Relaxed structures from a DFT study of an O vacancy near the interface of amorphous La2O3 on amorphous HfO2

They can include metastable forms and reference structures, such as a clean host or a free molecule. Learned potentials proposed many of the starting structures, and made any amorphous part.

A periodic cell (Hf40La36O133, charge +2), relaxed in r2SCAN:
209
Lattice="11 0 0 0 11 0 0 0 24.8596" pbc="T T T"
La 2.051 9.195 0.038
La 1.259 4.685 0.297
O 4.449 6.179 0.254
Hf 9.725 7.115 0.289
O 8.31 2.144 0.372
O 0.672 7.336 0.739
La 7.646 10.551 0.892
O 0.766 10.806 0.904
La 4.426 1.991 1.085
La 7.702 4.341 1.416
O 0.316 3.051 1.535
O 9.032 8.548 1.453
O 5.996 8.57 1.554
O 9.556 5.71 1.769
O 2.962 8.575 2.043
O 6.055 0.653 2.253
O 3.613 3.812 2.348
La 4.048 6.025 2.701
O 6.382 5.687 2.92
La 0.836 0.775 2.983
La 0.7 8.001 3.104
La 4.643 9.826 3.19
La 7.763 7.657 3.306
O 3.288 0.811 3.369
O 9.586 0.168 3.465
O 8.26 3.518 3.553
La 10.663 4.308 3.711
O 1.599 5.998 3.731
La 7.635 1.268 3.98
O 9.781 7.774 4.459
O 6.953 9.595 4.457
O 1.128 9.908 4.468
O 0.949 2.559 4.551
La 3.403 2.887 4.561
O 4.263 5.09 4.97
O 4.127 8.491 5.077
O 5.792 2.289 5.221
La 6.54 4.577 5.186
O 7.339 6.692 5.612
La 9.832 9.991 5.57
O 10.17 4.328 6.022
La 2.757 6.791 6.112
La 2.747 10.599 6.129
O 8.706 1.077 6.24
La 6.186 8.581 6.514
La 9.544 6.507 6.601
O 0.624 7.463 6.715
O 2.71 2.097 6.796
La 0.149 2.277 6.841
O 0.551 10.841 7.058
O 5.207 10.624 7.231
La 6.679 1.44 7.359
O 8.601 8.754 7.476
O 6.283 3.815 7.73
O 2.965 8.872 7.718
O 3.429 5.599 7.955
La 3.947 3.385 8.33
La 0.689 8.908 8.514
O 9.329 6.206 9.011
O 5.877 8.071 9.024
O 0.406 2.364 9.183
La 4.303 9.922 9.361
O 7.635 1.814 9.491
O 4.457 1.319 9.609
La 7.75 4.441 9.594
La 8.185 8.189 9.714
La 3.9 6.53 10.001
O 2.03 10.334 10.032
O 1.664 7.171 10.094
O 10.084 9.534 10.249
La 9.672 0.987 10.267
La 0.42 5.09 10.315
O 2.739 4.021 10.408
La 2.072 1.497 10.678
O 9.529 3.686 10.822
O 5.844 4.097 11.054
La 6.082 1.787 11.38
O 7.659 6.121 11.547
O 3.884 8.537 11.534
La 1.268 8.867 11.801
O 8.341 1.178 12.181
O 0.114 1.292 12.246
O 4.372 5.872 12.342
O 10.766 6.961 12.313
O 7.641 9.543 12.326
O 3.779 1.621 12.39
O 0.954 4.616 12.54
Hf 6.334 5.196 12.761
La 3.136 3.861 12.892
La 9.651 3.201 13.057
La 8.652 7.678 13.113
O 7.16 3.347 13.299
Hf 4.213 7.702 13.317
O 2.045 10.664 13.267
O 6.016 0.767 13.644
O 2.202 7.508 13.592
O 6.212 7.193 13.661
Hf 8.036 10.946 13.669
Hf 0.741 6.176 13.893
Hf 3.871 0.363 14.032
O 9.899 9.84 14.103
Hf 0.452 0.537 14.183
O 4.419 9.424 14.41
O 5.216 4.411 14.467
O 9.578 1.419 14.6
O 1.293 2.295 14.661
O 10.608 4.571 14.788
O 7.918 5.848 14.78
O 2.377 5.046 14.927
Hf 6.284 2.487 14.952
O 10.319 7.247 15.021
O 4.178 2.034 15.056
O 7.656 8.983 15.403
O 4.452 7.057 15.477
O 7.473 0.803 15.7
Hf 6.559 7.121 15.735
O 2.704 10.878 15.895
O 8.075 3.362 16.047
Hf 1.129 3.716 16.045
Hf 4.139 4.899 16.133
Hf 9.727 8.924 16.071
Hf 9.358 5.425 16.163
O 10.987 10.966 16.215
O 5.103 0.013 16.449
Hf 3.957 9.078 16.398
Hf 9.291 1.414 16.713
O 5.465 3.028 16.863
O 2.934 3.432 16.891
O 0.374 5.678 16.919
O 8.659 7.187 17.03
Hf 6.822 10.265 17.027
Hf 3.773 1.529 17.168
O 10.672 2.893 17.184
O 5.952 5.581 17.191
O 2.231 8.36 17.169
O 5.767 8.448 17.201
O 8.824 10.407 17.428
O 3.35 6.043 17.641
Hf 1.462 10.323 17.561
O 10.862 8.891 17.754
Hf 7.114 3.658 17.873
O 1.86 1.369 18.028
O 8.764 4.871 18.067
O 7.881 1.807 18.205
Hf 1.433 6.624 18.296
O 3.502 10.29 18.256
O 1.435 4.479 18.989
Hf 4.855 6.248 18.96
O 6.263 10.306 18.976
O 10.105 1.033 19.064
O 4.632 1.675 19.131
Hf 0.591 2.605 19.174
Hf 8.9 6.505 19.203
O 8.493 8.486 19.228
Hf 9.865 9.992 19.321
O 6.865 6.496 19.646
O 0.941 10.321 19.566
O 10.875 6.935 19.671
O 4.482 4.543 19.818
O 7.055 3.417 19.878
Hf 4.485 10.77 19.933
O 2.728 6.63 20.085
O 4.798 7.94 20.066
Hf 6.705 8.614 20.151
Hf 8.451 1.841 20.342
O 9.961 3.263 20.319
O 1.742 2.578 20.843
Hf 5.278 2.823 20.777
Hf 2.454 4.658 20.802
O 8.504 10.744 20.779
O 3.171 9.632 21.141
O 10.367 9.1 21.229
O 9.087 5.828 21.282
O 5.763 9.944 21.399
O 0.673 5.174 21.502
Hf 1.246 9.931 21.471
O 6.722 1.655 21.64
O 4.14 1.04 21.654
Hf 3.635 7.633 21.826
O 7.597 7.934 21.803
Hf 10.859 6.999 21.914
O 3.756 3.492 22.008
Hf 10.135 4.013 22.278
O 6.154 4.213 22.31
O 9.106 2.172 22.42
O 1.568 8.104 22.419
Hf 7.393 5.927 22.49
Hf 8.609 9.558 22.52
O 3.021 5.829 22.576
O 1.131 0.405 22.717
O 5.422 6.67 22.671
Hf 2.512 1.996 22.807
Hf 5.041 10.718 23.115
O 9.748 8.072 23.341
O 0.676 3.102 23.367
O 8.421 4.375 23.447
Hf 7.286 2.551 23.478
Hf 4.542 4.764 23.584
O 10.625 5.713 23.649
O 4.166 8.82 23.625
O 6.746 9.443 23.824
O 9.132 10.713 23.968
O 3.412 0.57 24.149
O 6.093 0.986 24.21
O 3.116 3.374 24.355
O 7.486 6.636 24.441
La 10.518 1.417 24.586
Hf 5.742 7.747 24.615
O 5.881 3.634 24.79

A periodic cell (Hf40La36O133), relaxed in r2SCAN:
209
Lattice="11 0 0 0 11 0 0 0 24.8596" pbc="T T T"
La 1.978 9.163 0.09
La 1.239 4.707 0.31
O 4.437 6.163 0.29
Hf 9.675 7.117 0.348
O 8.28 2.174 0.371
O 0.594 7.353 0.868
La 7.621 10.556 0.926
O 0.723 10.83 0.867
La 4.364 1.947 1.097
O 8.874 8.524 1.447
O 0.317 3.039 1.491
La 7.565 4.371 1.465
O 5.909 8.57 1.584
O 9.488 5.64 1.73
O 2.898 8.549 2.057
O 5.998 0.601 2.256
O 3.721 3.815 2.349
La 4.031 6.031 2.842
La 0.746 0.797 2.96
O 3.239 0.843 3.127
O 6.37 5.725 3.053
La 4.553 9.794 3.224
La 0.793 7.966 3.333
O 9.466 0.158 3.362
La 7.694 7.712 3.413
O 8.141 3.488 3.537
La 10.58 4.294 3.654
O 1.568 5.864 3.744
La 7.55 1.249 4.001
O 0.943 2.595 4.518
La 3.45 2.795 4.517
O 9.731 7.848 4.467
O 6.605 9.432 4.509
O 1.094 10.028 4.469
O 4.27 4.963 5.023
O 3.877 8.18 4.966
O 5.757 2.28 5.264
La 6.584 4.523 5.289
La 9.861 10.086 5.67
O 7.314 6.678 5.801
O 9.983 4.381 5.858
O 8.473 0.925 6.166
La 2.645 10.511 6.225
La 2.608 6.399 6.327
O 0.669 7.647 6.508
La 5.68 8.262 6.522
La 9.593 6.573 6.628
O 2.795 1.95 6.705
La 0.455 2.677 6.855
O 5.062 10.49 7.123
O 0.559 10.868 7.172
La 6.586 1.239 7.426
O 9.086 8.855 7.627
O 1.59 4.536 7.669
O 3.051 8.728 7.815
O 4.281 5.811 7.888
O 6.45 3.515 7.991
La 3.819 3.47 8.306
La 0.656 8.858 8.521
O 9.548 6.148 8.984
O 5.917 8.127 9.07
La 4.359 9.968 9.374
O 7.433 0.231 9.548
O 4.426 1.362 9.609
La 7.742 4.761 9.582
La 8.082 8.82 9.666
La 0.55 5.054 9.992
La 4 6.609 9.977
O 1.715 7.142 10.024
O 2.07 10.324 10.025
La 9.67 0.9 10.232
O 2.915 4.217 10.386
O 10.244 9.556 10.412
O 9.236 3.358 10.54
La 2.165 1.347 10.864
O 5.92 4.086 11.158
La 6.131 1.768 11.313
O 3.939 8.597 11.571
O 7.866 5.957 11.734
La 1.323 8.827 11.78
O 8.354 1.196 12.164
O 0.077 1.281 12.234
O 4.477 5.92 12.347
O 7.665 9.559 12.35
O 3.898 1.698 12.417
O 0.939 4.632 12.44
O 10.818 7.057 12.35
La 3.188 3.976 12.744
Hf 6.41 5.161 12.848
La 9.659 3.22 12.878
La 8.701 7.685 13.089
O 2.077 10.756 13.199
Hf 4.266 7.718 13.328
O 7.236 3.322 13.378
O 6.044 0.77 13.631
O 2.258 7.461 13.578
O 6.265 7.216 13.687
Hf 8.054 10.979 13.659
Hf 0.753 6.154 13.841
Hf 3.898 0.383 14.034
O 9.902 9.867 14.137
Hf 0.431 0.55 14.163
O 4.433 9.445 14.432
O 5.243 4.389 14.494
O 9.603 1.497 14.573
O 1.343 2.264 14.631
O 10.604 4.549 14.735
O 7.916 5.828 14.821
O 2.402 5.022 14.89
Hf 6.306 2.477 14.972
O 10.329 7.236 15.023
O 4.21 2.006 15.103
O 7.666 8.979 15.445
O 4.477 7.062 15.487
O 7.501 0.792 15.698
Hf 6.586 7.123 15.754
O 2.721 10.864 15.9
Hf 1.145 3.696 15.971
O 8.089 3.347 16.085
Hf 4.138 4.89 16.129
Hf 9.73 8.909 16.073
O 0 0.01 16.218
Hf 9.387 5.405 16.156
Hf 3.973 9.084 16.416
O 5.128 0.012 16.486
Hf 9.302 1.438 16.696
O 5.469 3.031 16.891
O 2.922 3.43 16.889
O 0.403 5.666 16.892
O 8.685 7.176 17.041
Hf 6.844 10.261 17.049
Hf 3.786 1.53 17.185
O 10.697 2.909 17.168
O 5.952 5.578 17.208
O 2.242 8.366 17.177
O 5.778 8.446 17.235
O 8.844 10.428 17.439
O 3.353 6.042 17.639
Hf 1.466 10.331 17.558
O 10.865 8.908 17.746
Hf 7.12 3.669 17.889
O 1.867 1.367 18.046
O 8.78 4.876 18.072
O 7.902 1.816 18.218
Hf 1.432 6.607 18.295
O 3.505 10.299 18.273
O 1.433 4.509 19.005
Hf 4.849 6.255 18.966
O 6.269 10.321 18.996
O 10.128 1.043 19.095
O 4.637 1.683 19.144
Hf 0.592 2.627 19.163
Hf 8.901 6.516 19.201
O 8.485 8.5 19.223
Hf 9.867 10.002 19.329
O 6.86 6.506 19.647
O 0.945 10.295 19.571
O 10.869 6.947 19.658
O 4.473 4.554 19.829
O 7.056 3.429 19.889
Hf 4.487 10.783 19.95
O 2.729 6.641 20.091
O 4.792 7.95 20.079
Hf 6.698 8.62 20.157
O 9.961 3.283 20.316
Hf 8.454 1.85 20.355
O 1.741 2.601 20.832
Hf 5.274 2.837 20.794
Hf 2.443 4.677 20.821
O 8.505 10.75 20.79
O 10.353 9.101 21.248
O 3.171 9.648 21.171
O 9.076 5.852 21.289
O 5.76 9.951 21.415
O 0.657 5.202 21.505
Hf 1.237 9.934 21.482
O 6.723 1.669 21.639
O 4.139 1.055 21.656
Hf 3.626 7.639 21.848
O 7.584 7.939 21.807
Hf 10.832 7.017 21.942
O 3.742 3.502 22.018
Hf 10.12 4.034 22.275
O 6.129 4.233 22.307
O 9.102 2.187 22.418
O 1.551 8.111 22.437
Hf 7.366 5.937 22.498
Hf 8.583 9.564 22.545
O 2.995 5.839 22.596
O 1.09 0.44 22.679
O 5.391 6.682 22.679
Hf 2.492 2.009 22.807
Hf 5.009 10.705 23.129
O 0.663 3.127 23.354
O 8.404 4.388 23.425
O 9.726 8.087 23.382
Hf 7.267 2.559 23.495
Hf 4.521 4.768 23.613
O 10.618 5.74 23.663
O 4.126 8.813 23.654
O 6.715 9.432 23.84
O 9.086 10.741 23.973
O 3.367 0.57 24.12
O 6.065 0.982 24.202
O 3.086 3.383 24.361
O 7.433 6.621 24.447
La 10.486 1.445 24.57
Hf 5.702 7.747 24.654
O 5.858 3.623 24.766

A periodic cell (Hf40La36O133), relaxed in r2SCAN:
209
Lattice="11 0 0 0 11 0 0 0 24.8596" pbc="T T T"
La 1.991 9.154 0.088
La 1.249 4.691 0.319
O 4.441 6.16 0.283
Hf 9.686 7.107 0.344
O 8.284 2.165 0.373
O 0.607 7.344 0.858
La 7.628 10.544 0.925
O 0.731 10.815 0.864
La 4.367 1.942 1.093
O 8.89 8.515 1.447
O 0.318 3.028 1.493
La 7.574 4.369 1.463
O 5.92 8.565 1.579
O 9.501 5.635 1.731
O 2.913 8.53 2.056
O 6.002 0.593 2.243
O 3.681 3.823 2.326
La 4.033 6.029 2.825
La 0.752 0.785 2.957
O 6.366 5.722 3.032
O 3.244 0.836 3.124
La 4.565 9.791 3.22
La 0.79 7.961 3.313
O 9.476 0.142 3.357
La 7.698 7.7 3.406
O 8.162 3.492 3.534
La 10.58 4.282 3.656
O 1.564 5.869 3.753
La 7.562 1.253 3.98
O 0.935 2.581 4.515
La 3.442 2.802 4.502
O 9.74 7.836 4.468
O 6.625 9.436 4.499
O 1.103 10.012 4.459
O 4.263 4.968 5.015
O 3.893 8.213 4.993
O 5.748 2.28 5.204
La 6.572 4.519 5.313
La 9.864 10.08 5.66
O 7.329 6.684 5.775
O 9.985 4.364 5.873
O 8.476 0.916 6.143
La 2.674 10.511 6.205
La 2.631 6.412 6.319
O 0.681 7.636 6.524
La 5.729 8.295 6.529
La 9.608 6.564 6.595
O 2.798 1.96 6.69
La 0.45 2.654 6.855
O 5.065 10.51 7.125
O 0.579 10.865 7.143
La 6.584 1.27 7.393
O 9.073 8.824 7.614
O 1.567 4.526 7.694
O 3.077 8.741 7.833
O 6.436 3.582 7.862
O 4.266 5.817 7.894
La 3.788 3.469 8.307
La 0.703 8.882 8.505
O 9.391 6.258 9.002
O 5.978 8.159 9.05
La 4.399 9.983 9.382
O 7.365 0.605 9.57
O 4.351 1.382 9.616
La 7.734 4.647 9.562
La 8.241 8.364 9.666
La 0.568 5.035 10.012
La 4.007 6.62 9.973
O 1.705 7.131 10.022
O 2.081 10.3 10.04
La 9.573 0.796 10.247
O 2.893 4.244 10.391
O 10.233 9.476 10.399
O 9.323 3.416 10.577
La 2.138 1.323 10.871
O 5.934 4.087 11.128
La 6.113 1.755 11.326
O 7.753 6.105 11.612
O 3.943 8.589 11.567
La 1.313 8.81 11.779
O 8.345 1.212 12.197
O 0.065 1.216 12.25
O 4.483 5.918 12.338
O 10.789 7.026 12.345
O 3.865 1.69 12.433
O 0.941 4.61 12.44
O 7.68 9.578 12.368
La 3.192 3.972 12.749
Hf 6.418 5.19 12.81
La 9.7 3.178 12.887
La 8.687 7.71 13.113
O 2.082 10.724 13.217
Hf 4.261 7.716 13.326
O 7.248 3.361 13.366
O 2.251 7.44 13.563
O 6.04 0.784 13.65
O 6.256 7.226 13.694
Hf 8.051 10.988 13.687
Hf 0.742 6.142 13.838
Hf 3.898 0.387 14.049
Hf 0.44 0.516 14.178
O 9.909 9.851 14.153
O 4.427 9.441 14.432
O 5.245 4.406 14.478
O 9.602 1.468 14.596
O 1.326 2.255 14.627
O 10.604 4.543 14.738
O 7.925 5.844 14.799
O 2.398 5.013 14.887
Hf 6.313 2.508 14.96
O 10.337 7.23 15.031
O 4.209 2.022 15.107
O 7.664 8.982 15.448
O 4.469 7.06 15.488
O 7.49 0.806 15.717
Hf 6.579 7.12 15.755
O 2.715 10.869 15.904
Hf 1.142 3.687 15.971
O 8.087 3.362 16.081
Hf 4.138 4.884 16.123
Hf 9.731 8.898 16.088
Hf 9.381 5.399 16.151
O 0.001 10.997 16.236
Hf 3.97 9.079 16.415
O 5.117 0.006 16.48
Hf 9.306 1.426 16.707
O 5.469 3.044 16.886
O 2.918 3.427 16.892
O 0.396 5.654 16.896
O 8.68 7.17 17.038
Hf 6.839 10.264 17.046
Hf 3.786 1.532 17.185
O 10.699 2.899 17.173
O 5.954 5.58 17.202
O 2.239 8.359 17.174
O 5.775 8.444 17.232
O 8.84 10.42 17.445
O 3.353 6.033 17.635
Hf 1.469 10.323 17.569
O 10.867 8.896 17.76
Hf 7.122 3.668 17.892
O 1.873 1.362 18.053
O 8.783 4.871 18.073
O 7.902 1.818 18.222
Hf 1.431 6.597 18.293
O 3.507 10.286 18.276
O 1.436 4.501 19.006
Hf 4.849 6.251 18.962
O 6.271 10.315 18.994
O 10.126 1.038 19.093
O 4.644 1.679 19.14
Hf 0.595 2.621 19.165
Hf 8.904 6.508 19.204
O 8.49 8.492 19.226
Hf 9.867 9.998 19.334
O 6.861 6.499 19.644
O 0.945 10.297 19.578
O 10.873 6.935 19.662
O 4.479 4.548 19.825
O 7.062 3.429 19.893
Hf 4.489 10.777 19.949
O 2.733 6.634 20.088
O 4.795 7.944 20.076
Hf 6.701 8.613 20.155
O 9.966 3.277 20.32
Hf 8.457 1.847 20.357
O 1.744 2.594 20.835
Hf 5.28 2.832 20.792
Hf 2.449 4.67 20.819
O 8.508 10.745 20.792
O 10.357 9.094 21.248
O 3.174 9.641 21.17
O 9.08 5.844 21.289
O 5.763 9.944 21.412
O 0.663 5.193 21.507
Hf 1.241 9.927 21.485
O 6.727 1.663 21.639
O 4.143 1.048 21.654
Hf 3.631 7.633 21.845
O 7.587 7.932 21.805
Hf 10.838 7.008 21.942
O 3.747 3.496 22.015
Hf 10.126 4.026 22.28
O 6.134 4.226 22.308
O 9.106 2.18 22.421
O 1.557 8.102 22.437
Hf 7.371 5.929 22.498
Hf 8.587 9.555 22.543
O 3.002 5.833 22.592
O 1.095 0.432 22.682
O 5.397 6.675 22.676
Hf 2.496 2.003 22.804
Hf 5.014 10.7 23.127
O 0.667 3.117 23.358
O 8.409 4.381 23.427
O 9.729 8.077 23.379
Hf 7.272 2.552 23.497
Hf 4.526 4.761 23.609
O 10.624 5.731 23.663
O 4.133 8.808 23.65
O 6.721 9.425 23.837
O 9.092 10.731 23.972
O 3.374 0.562 24.12
O 6.07 0.976 24.2
O 3.092 3.373 24.355
O 7.44 6.615 24.446
La 10.491 1.433 24.571
Hf 5.709 7.741 24.65
O 5.861 3.618 24.769

A periodic cell (Hf40La36O133, charge +2), relaxed in HSE06:
209
Lattice="11 0 0 0 11 0 0 0 24.8596" pbc="T T T"
La 2.044 9.217 0.055
La 1.215 4.701 0.269
O 4.452 6.18 0.259
Hf 9.704 7.14 0.282
O 8.309 2.167 0.365
O 0.651 7.379 0.731
La 7.623 10.543 0.88
O 0.835 10.893 0.911
La 4.516 2.024 0.99
La 7.729 4.336 1.43
O 9.001 8.562 1.447
O 0.294 3.095 1.513
O 6.02 8.572 1.535
O 9.542 5.732 1.756
O 2.934 8.639 2.038
O 6.007 0.637 2.25
O 3.722 3.676 2.414
La 4.055 5.899 2.708
O 6.385 5.666 2.923
La 0.864 0.685 3.048
La 0.714 7.915 3.109
La 4.682 9.769 3.201
La 7.779 7.619 3.303
O 9.607 0.208 3.484
O 8.26 3.504 3.548
O 1.62 5.908 3.637
La 10.695 4.24 3.709
O 3.252 0.582 3.839
La 7.632 1.274 3.981
O 6.947 9.529 4.427
O 0.984 2.519 4.529
O 9.79 7.726 4.455
O 1.037 9.801 4.46
La 3.442 2.823 4.623
O 4.268 5.072 4.972
O 4.117 8.482 5.102
O 5.832 2.294 5.237
La 6.535 4.575 5.192
La 9.813 9.968 5.542
O 7.35 6.67 5.619
O 10.232 4.296 6.019
La 2.756 10.536 6.058
O 8.611 0.997 6.2
La 2.795 6.774 6.16
La 6.216 8.575 6.509
La 9.571 6.468 6.585
O 2.702 2.184 6.848
O 0.657 7.385 6.759
La 0.231 2.255 6.857
O 0.552 10.826 6.989
O 5.212 10.61 7.218
La 6.671 1.437 7.361
O 8.605 8.709 7.451
O 6.299 3.805 7.739
O 2.984 8.813 7.734
O 3.519 5.619 7.974
La 3.972 3.405 8.388
La 0.712 8.929 8.478
O 9.306 6.172 8.988
O 5.89 8.104 9.022
O 0.353 2.191 9.18
La 4.304 9.946 9.321
O 7.623 1.81 9.498
O 4.458 1.316 9.623
La 7.763 4.408 9.594
La 8.202 8.158 9.67
La 3.911 6.606 9.981
O 2.038 10.324 10.016
O 1.663 7.191 10.09
O 10.084 9.512 10.192
La 9.639 0.936 10.271
O 2.68 3.995 10.391
La 0.398 5.163 10.354
La 2.042 1.477 10.681
O 9.557 3.706 10.816
O 5.841 4.092 11.039
La 6.072 1.793 11.379
O 7.667 6.119 11.547
O 3.883 8.559 11.524
La 1.286 8.866 11.775
O 8.318 1.191 12.182
O 0.087 1.27 12.23
O 4.374 5.894 12.297
O 10.763 6.978 12.3
O 7.663 9.542 12.334
O 3.759 1.656 12.392
O 0.95 4.639 12.536
Hf 6.328 5.2 12.735
La 3.131 3.894 12.841
La 9.654 3.187 13.032
La 8.645 7.681 13.117
O 7.166 3.369 13.292
Hf 4.213 7.714 13.303
O 2.032 10.671 13.253
O 6.004 0.784 13.628
O 6.207 7.194 13.646
O 2.202 7.509 13.56
Hf 8.027 10.955 13.666
Hf 0.737 6.19 13.884
Hf 3.854 0.382 14.018
O 9.886 9.846 14.107
Hf 0.43 0.528 14.168
O 5.198 4.412 14.437
O 4.399 9.438 14.397
O 9.564 1.421 14.587
O 1.271 2.292 14.626
O 10.591 4.582 14.764
O 7.913 5.883 14.803
Hf 6.279 2.503 14.937
O 2.37 5.045 14.897
O 10.315 7.261 15.011
O 4.181 2.028 15.063
O 7.653 8.981 15.411
O 4.442 7.065 15.452
O 7.459 0.8 15.688
Hf 6.535 7.132 15.722
O 2.698 10.889 15.892
O 8.061 3.344 16.038
Hf 1.119 3.712 16.001
Hf 4.126 4.902 16.111
Hf 9.726 8.945 16.077
Hf 9.376 5.469 16.153
O 10.982 10.975 16.204
Hf 3.941 9.103 16.389
O 5.094 0.012 16.452
Hf 9.277 1.431 16.699
O 5.455 3.054 16.845
O 2.916 3.439 16.862
O 0.391 5.68 16.894
Hf 6.815 10.267 17.015
O 8.706 7.218 17.05
Hf 3.771 1.54 17.158
O 10.678 2.899 17.17
O 5.939 5.595 17.176
O 2.224 8.378 17.174
O 5.749 8.458 17.179
O 8.815 10.425 17.421
O 3.353 6.049 17.625
Hf 1.457 10.345 17.564
O 10.857 8.935 17.759
Hf 7.113 3.672 17.851
O 1.86 1.386 18.026
O 8.751 4.897 18.038
O 7.882 1.826 18.198
O 3.492 10.313 18.249
Hf 1.441 6.615 18.29
O 1.434 4.498 18.99
Hf 4.849 6.261 18.951
O 6.255 10.303 18.966
O 10.1 1.055 19.059
O 4.636 1.688 19.121
Hf 0.586 2.623 19.16
Hf 8.9 6.529 19.185
O 8.494 8.507 19.241
Hf 9.861 10.015 19.321
O 6.862 6.524 19.626
O 0.932 10.352 19.572
O 10.875 6.947 19.656
O 4.476 4.561 19.815
O 7.047 3.435 19.855
Hf 4.483 10.79 19.922
O 2.732 6.643 20.068
O 4.8 7.942 20.072
Hf 6.702 8.627 20.151
Hf 8.449 1.862 20.329
O 9.959 3.28 20.31
O 1.733 2.606 20.84
Hf 5.28 2.845 20.765
Hf 2.455 4.674 20.794
O 8.509 10.769 20.785
O 3.169 9.649 21.128
O 10.37 9.125 21.23
O 9.09 5.853 21.274
O 5.754 9.962 21.387
O 0.675 5.194 21.505
Hf 1.248 9.953 21.469
O 4.142 1.057 21.64
O 6.728 1.688 21.625
Hf 3.63 7.658 21.817
O 7.596 7.96 21.804
Hf 10.854 7.016 21.903
O 3.755 3.506 22.002
Hf 10.138 4.027 22.265
O 6.152 4.237 22.301
O 9.11 2.19 22.41
O 1.568 8.124 22.404
Hf 7.395 5.949 22.482
Hf 8.617 9.58 22.524
O 3.029 5.849 22.554
O 1.146 0.421 22.722
O 5.42 6.69 22.675
Hf 2.507 2.02 22.801
Hf 5.042 10.732 23.1
O 9.747 8.085 23.33
O 0.664 3.11 23.373
O 8.423 4.394 23.422
Hf 7.305 2.578 23.459
Hf 4.536 4.794 23.566
O 10.619 5.73 23.643
O 4.155 8.841 23.624
O 6.737 9.462 23.82
O 9.139 10.719 23.988
O 3.44 0.615 24.135
O 6.114 1 24.184
O 3.112 3.417 24.354
O 7.483 6.651 24.427
La 10.522 1.435 24.614
Hf 5.734 7.754 24.61
O 5.894 3.652 24.776
